Simulation summary

PBEsol predicts that orthorhombic VNbO4 (Pmma) (remark: doubtful: the moment doesn't fit the electron count, so bands are partly filled on this k-mesh) has a mean density of states in a window of roughly ±0.4 eV centred on E_F of 0.336 states/eV per atom, an electron spin polarization in an energy window around E_F of 65.28 % and a largest local spin magnetic moment μ_spin of 1.244 μ_B.
LDA predicts that a (110)-oriented cubic TiRhCoSn surface (F-43m) (4.4 Å thick film) (remark: not the ground state; doubtful: it includes the strain energy of another functional's geometry) has a surface energy γ of 1.7 J/m^2.
HISS predicts that a film, in (10-10) orientation, of Y3NiIn5 (approximately 13 Å thick, indexed in the unit cell of the ordered structure) (remark: doubtful) has an E_vac − E_F of 3.8 eV.
HSE06 predicts that a neutral In vacancy (site 2 of 5) in In5Ga3N8 (Pm) (32-atom cell) has an average outward movement of the atoms coordinating the defect site of 0.180 angstrom and a maximum host-atom displacement of 0.300 angstrom.
HISS+SOC gives orthorhombic Hf4NbMoN6 (Amm2) a computed band gap of 0.0 eV.
r2SCAN gives a neutral Te-on-S antisite in Mg4STe3 (Pmm2) (32-atom cell) a computed widest gap in the density of states around E_F of 2.609 eV and a computed highest occupied to lowest unoccupied eigenvalue gap of 2.609 eV.
HSE06 predicts that a neutral Xe interstitial in Ti3TaC2 (R-3m) (24-atom cell) has a mean density of states in a window of roughly ±0.4 eV centred on E_F of 0.455 states/eV per atom.
r2SCAN gives a (100)-oriented monoclinic Sc5HfN4 surface (C2/m) (13.4 Å thick film) an E_vac − E_F of 2.6 eV.
HSE06 gives the neutral H interstitial in monoclinic Zr8C4O3 (C2/m) (relative to the pure elements, supercell of 30 atoms) (remark: doubtful: it includes the strain energy of another functional's geometry) an E_f of -0.4 eV.
PBEsol gives O-site P in orthorhombic ScOF (Pnma) (sublattice concentration 1/16) a total magnetization of the cell of 1 μ_B and a largest local spin magnetic moment μ_spin of 0.461 μ_B.
PBEsol predicts that orthorhombic CoNi3Al4 (Pmmm) has a mean density of states in a window of roughly ±0.4 eV centred on E_F of 0.510 states/eV per atom.
HSE06 gives Se-site Sb (site 1 of 3) in trigonal CdHgSeTe (P3m1) (sublattice concentration 1/9) a computed highest occupied to lowest unoccupied eigenvalue gap of 0.000 eV.
HSE06 gives a (100)-oriented orthorhombic ordered Cd0.2Zn0.8S surface (Imm2) (3.8 Å thick film) an ionization energy of 6.8 eV.
HSE06 gives tetragonal RuCu4Au4 (I4/mmm) (remark: doubtful: it includes the strain energy of another functional's geometry) an E_form of 0.1 eV per atom.
PET-MAD-S 1.6 (machine-learned potential) predicts that B-site C in hexagonal YIr3B2 (P6/mmm) (sublattice concentration 1/12) has a ΔE_sub of 2.5 eV.
r2SCAN gives Cs2AsPS6 (Imm2) an E_form of -0.8 eV per atom.